- InH2Cl (P6/mmm): GGA-PBEsol atomic volume 15.1 Å^3/atom
- ZrAl2SrO6 (R32): HSE06@PBE calculated direct band gap 5.431 eV